Computed values

Cd4MgS3Te2 [R3m] / PBEsol (remark: doubtful: the gap is so narrow that the bands may be crossed or inverted) / theoretical electronic band gap: 0.11 eV
La5As4Bi [I4/mmm], ε_[110] = -3%, uniaxial / WC / theoretical electronic band gap: 0.00 eV
CuNa6S4 [P63mc] / PBEsol / theoretical electronic band gap: 0.00 eV
Co6Mg3Al2Si [Immm] / r2SCAN / theoretical electronic band gap: 0.00 eV
U2N2Te [I4/mmm], +3.6% shear strain between [100] and [001] / HSE06 (remark: doubtful) / theoretical electronic band gap: 0.38 eV
CdPbP2 [P-4m2] / mTASK / theoretical electronic band gap: 0.00 eV
Sn3In2Cu3 [R-3m], in the unit cell of Ag3In2Sn3 / r2SCAN / theoretical electronic band gap: 0.00 eV
SnHgBeSe4 [I-4] / revM11 / theoretical electronic band gap: 5.68 eV
AlPtV [P63/mmc], in the unit cell of MnPtAl / PBEsol / theoretical electronic band gap: 0.00 eV
HfNbS4 [P-3m1], +1.6% uniaxial strain along [1-100] / r2SCAN+rVV10 / theoretical electronic band gap: 0.00 eV
Rb3SbBr6 [Fm-3m], under 1.5 GPa / HSE06@PBE / theoretical electronic band gap: 3.55 eV
CdBH5 [C2/c], ε_biax = -1.5% in the (001) plane / GLLB-SC / theoretical electronic band gap: 3.89 eV
Sr4N2BrI [R-3m] / HSE06 / theoretical electronic band gap: 2.82 eV
C2H4O2SSe [Pc], ε_[010] = -2%, uniaxial / LDA / theoretical electronic band gap: 3.05 eV
AgKO2 [Cmcm] / CAM-B3LYP / theoretical electronic band gap: 5.85 eV
MgPb3S4 [C2/m], +2% biaxial strain in the (001) plane, other dimensions held / TPSSh / theoretical electronic band gap: 1.41 eV
antifluorite Rb2O [Fm-3m] / PBEsol / theoretical electronic band gap: 1.49 eV
Ba5N2SeS [Cm] / r2SCAN / theoretical electronic band gap: 0.87 eV
AlB2N2P [P3m1], in the unit cell of GaB2N2P / HSE06 / theoretical electronic band gap: 1.23 eV
C7H8Se [P21] / HSE06+D3 / theoretical electronic band gap: 4.41 eV
IrCoGe2 [P21], ε_[001] = -0.8%, uniaxial / r2SCAN / theoretical electronic band gap: 0.00 eV
Pb2SnSTe2 [C2/m] / HSE06 / theoretical electronic band gap: 0.39 eV
Hf2ZrVN4 [Pmmm], at 6 GPa / HSE06 / theoretical electronic band gap: 0.00 eV
Cu3Ge [Pm-3m] / HSE06 / theoretical electronic band gap: 0.00 eV